Computed values

We ran HSE06 on Ba4Ru4As3P [I4mm, tetragonal] and found that its N(E) within ~0.4 eV of E_F is 0.465 states/eV per atom and its energy relative to the composition-weighted average of BaRuP and BaRuAs in their P4/nmm forms is 0.430 meV per atom.